Simulation summary

DFT-LDA gives Ta$_{2}$SiC (P4/mmm) (remark: doubtful: it includes the strain energy of another functional's geometry) an energy of mixing ΔE$_{mix}$ (reference states: TaC and TaSi, both in space group Fm$\bar{3}$m) of 466.0 meV per atom.

MACE-MPA-0 (machine-learned potential) predicts that Ta$_{4}$Si$_{3}$C (Pm$\bar{3}$m) (remark: doubtful: the cell and its end members may not have kept one structure) has an energy of mixing ΔE$_{mix}$ (reference states: TaC and TaSi, both in space group Fm$\bar{3}$m) of 229.0 meV per atom.